Computed values

Ag_Sn in free-standing monolayer SnO was studied in r2SCAN+rVV10 with spin–orbit coupling (remark: such values missed their lab check), where its transition level ε(+1/0) measured from the VBM equals 0.00 eV, its donor ionization energy (+1/0) equals 3.40 eV, its vacuum-aligned ε(+1/0) equals -5.86 eV, its acceptor ionization energy (0/-1) equals 0.73 eV, its transition level ε(0/-1) measured down from the CBM equals 2.68 eV and its vacuum-aligned ε(0/-1) equals -5.13 eV. Within DFT-HSE06, the point defect Cu_i in MgO (remark: a lower state may be missing; less sure for a partly filled d or f shell; the host's gap may be too narrow; this method missed its lab check) is found to have a transition level ε(+2/+1) measured from the VBM of 0.99 eV, a transition level ε(+2/+1) measured down from the CBM of 5.55 eV, a transition level ε(+1/0) measured from the VBM of 6.39 eV and a donor ionization energy (+1/0) of 0.15 eV.